We ran r2SCAN+rVV10 on the reaction Si-H + H2O → Si-OH + H2 of one molecule with one Si-H bond in a-SiCN:H with 39 at.% H (modeled as Si$_{36}$N$_{22}$C$_{28}$H$_{54}$) (at one 1.49 Å bond picked as typical, with the attacked Si bonded to 1 H, 1 N and 2 C, and the leaving H to 1 Si, at the transition state) (remark: the glass is a bond-switching model) and found that its Bader atomic charge Q of the attacked silicon centre is 2.88 e, its Bader charge of the leaving hydrogen is -0.49 e, its Bader charge of the oxygen from the molecule is -1.29 e and its net Bader charge on the transferring H is 0.38 e.
We ran HSE06 on r2SCAN+rVV10 geometries on a free-standing (011) slab of polar orthorhombic (Pca21) Hf$_{0.5}$Zr$_{0.5}$O$_2$ with 6 cation layers (polar axis c, Hf and Zr in alternate planes, with 1 × (F⁻ added on the positive face and O replaced by F on the negative face) per 37 Å² cell) (remark: not checked against measurements) and found that its surface energy (mean of both faces, relative to the crystal and free HF and H2O at 0 K) is 0.87 J/m2, its formation energy relative to bulk monoclinic P21/c and gas-phase HF and H$_2$O at 0 K is 405.0 meV per cation, its parent bulk phase energy with the monoclinic (P21/c) bulk set to zero is 66.5 meV per cation, its energy change relative to the clean slab per surface charge pair added, with HF uptake and H$_2$O release (negative if favourable) is -4.004 eV, its difference in vacuum energy level, positively poled face minus negatively poled face is 2.03 eV and its IP − IP_bare (each from the bulk valence band edge and averaged over both faces) is 0.73 eV.
We ran ωB97M-V//r2SCAN+rVV10 on the reaction [C6H4N3]* + Mo(CO)6 → [C6H4N3]Mo(CO)5* + CO at a full inhibitor layer of benzotriazole (bound by benzotriazole + OH* → C6H4N3* + H2O; 3.6 per nm²), less one molecule per cell, on a-Al$_2$O$_3$ with a surface OH coverage of 7.2 per nm² (1.11 nm² cell) (remark: not checked against measurements; an unconfirmed saddle; one patch of a glass that a learned potential made; the slab has a lower form) and found that its E$_{TS}$ − E(separated reactants) is 0.59 eV and its activation energy E$_a$ referenced to the adsorbed state is 1.47 eV.
We ran DFT-HSE06 on the B$_{Si}$–N$_{O}$ complex in quartz (silica) (space group P3$_2$21) (charge +1, spin 1/2, about C1 symmetry, nucleus: O with 1 N at 1.33 Å and 1 Si at 1.75 Å, 1.33 Å from the atom with the most spin) and found that its p contribution to the site's PAW-sphere spin magnetisation is 0.215 electrons.
We ran r2SCAN + Boltzmann transport with a constant mean free path on OsO$_2$ (osmium dioxide) (space group P4$_2$/mnm) (r2SCAN structure) (remark: this method missed its lab check) and found that its apparent Hall density at T = 295 K based on the magnitude of the average R$_H$ is 1.50 ×10²² cm⁻³ and its Hall mobility per nanometre of carrier mean free path (T = 295 K) is 2.49 cm2/V·s.
When the gas-phase dissociative ionization e⁻ + MoO2(NEt2) → MoO2 + NEt2⁺ (rearranged) + 2 e⁻ is calculated with PBE0-D3(BJ)//ωB97X-D3(BJ) (remark: not checked against measurements), the thermochemical reaction threshold ΔE(0 K) is 8.96 eV.
When an O atom (bonded to 3 In and 1 Ga; 2.48 Å from the defect) at an O vacancy holding two H (charge +2; as one H on metal and a hydroxyl; the missing O was bonded to 4 In; nearest metals In at 2.1 Å, In at 2.2 Å, In at 2.3 Å, In at 2.7 Å and In at 3.6 Å) in amorphous In-Ga-Zn-O (In:Ga:Zn = 4:1:1) is calculated with DFT-r2SCAN (remark: not checked against measurements; a learned potential made the glass; includes a lasting rearrangement of the glass; without the cell's charged background, about 0.2 eV higher per unit of positive charge; with the core hole its sign may differ), the O 1s binding energy shift without final-state effects, relative to the O average in the defect-free film is 0.51 eV and the initial-state ΔBE(O 1s) vs. the same atom without the defect is 0.34 eV.
When an O atom (neighbours Ga at 1.89 Å (which has 5 O), In at 2.13 Å (5 O), In at 2.14 Å (6 O)) in In-Ga-O in the amorphous phase (In:Ga at. ratio 1:1) (defect-free, quenched sample 4, 1 eV broadening, energy scale calibrated to ZnO's measured peak) is calculated with LAK with a full core hole on r2SCAN geometries (remark: such values missed their lab check; a learned potential made the glass), the onset energy of the oxygen K-edge NEXAFS spectrum at the 0.25 Mb level is 531.41 eV, the O K-edge XAS intensity-weighted average energy (IWAE, 528–548 eV) is 538.43 eV, the X-ray absorption peak energy E$_p$ (O K edge, 1st of 3 peaks) is 533.4 eV, the E$_{peak}$ (O K-edge XAS, 2nd of 3 peaks) is 535.4 eV and the O K-edge absorption peak energy (3rd of 3 peaks) is 541.9 eV.
When an O atom (bonded to 1 In and 2 Zn; 2.57 Å from the defect) at interstitial H (charge -1; as a hydroxyl; nearest metals Zn at 2.4 Å, Ga at 2.4 Å, Zn at 2.6 Å, Ga at 2.9 Å and Zn at 3.2 Å) in amorphous In-Ga-Zn-O (In:Ga:Zn = 1:3:6) is calculated with HSE06 on r2SCAN geometries (remark: such values missed their lab check; a learned potential made the glass; it may ionize in a larger cell; metals trap two of the electrons, and in HSE06 such forms are almost never as stable as charge +1), the C_Q (e²qQ/h) of ¹⁷O is 3.87 MHz.
We ran DFT-r2SCAN on an O atom (bonded to 3 Ga at 1.86 to 1.88 Å) in amorphous InGaZnO4 (defect-free, quenched sample 5) (remark: such values missed their lab check; a learned potential made the glass) and found that its C_Q (e²qQ/h) of ¹⁷O is 5.68 MHz and its electric field gradient asymmetry parameter is 0.44.
We ran harmonic transition-state theory on RPBE//rev-vdW-DF2 on the splitting of surface-bound Zn(C$_2$H$_5$) into one zinc adatom and adsorbed C$_2$H$_5$ on the (111) face of iridium (remark: no saddle, as the path falls straight to the products) and found that its log10 of the forward rate constant in s⁻¹ at 200 °C is 4.3, its log10 of the forward rate constant in s⁻¹ at 300 °C is 5.4, its log10 of the forward rate constant in s⁻¹ at 400 °C is 6.2 and its log10 k$_b$ (s⁻¹ per site, unit coverages) at 300 °C is 8.5.
We ran RPBE//rev-vdW-DF2 on the reaction Al(Cp)* → Al* + (Cp)* on Al-terminated Al3Ta(110) and found that its barrier height from the adsorbed reactant to the transition state is 0.33 eV and its E$_{TS}$ − E(gas-phase reactant) is -0.27 eV.
We ran ωB97M-V//ωB97X-D3(BJ) on electron-impact ion-pair formation from gas-phase Si$_2$H$_5$(NiPr$_2$) yielding rearranged NiPr$_2$⁺ and the Si$_2$H$_5$⁻ anion (parent molecule: (diisopropylamino)disilane) (remark: not checked against measurements) and found that its thermochemical reaction threshold ΔE(0 K) is 6.88 eV.
When AlN(10-10), with one F on each top Al and one H on each top N, after adsorbing 4.3 HF per nm² (0.93 nm² cell) is calculated with r2SCAN+rVV10 (remark: a rebuilt layer, which a real surface needn't reach; from a provisional projection), the baseline mean ICOHP per surviving Al–N back bond, prior to modification, surface Al that goes on to bond 1 added F is -5.63 eV and the average Al-N back-bond ICOHP after surface modification (unbroken bonds, surface Al with 1 added F) is -5.90 eV.
When gaseous InMe3(NMe3) (name: trimethyl(trimethylamine)indium) is calculated with ωB97M-V//ωB97X-D3(BJ) (remark: not checked against measurements; the ion is at best metastable; a dipole-bound anion wouldn't show in this basis), the AEA to a weakly bound anionic complex of fragments is -0.48 eV.
We ran r2SCAN-D4/SMD//B3LYP-D4 with no outer waters and a literature proton hydration energy on the ionization equilibrium [Co(C$_4$H$_5$O$_6$)(H$_2$O)$_4$]⁺ ⇌ H⁺ + [Co(C$_4$H$_4$O$_6$)(H$_2$O)$_3$] + H$_2$O in aqueous media (ligand, in any protonation state: L-tartrate) (remark: the same calculation in ωB97M-V/SMD missed its lab check; the method's mean absolute error on like measurements is 4.0 log units) and found that its pKa (25 °C) is -0.3.